DFT results

According to MS0, tetragonal HfZrN2O (I4mm, #107) has a volume per atom of 17.4 Å³/atom.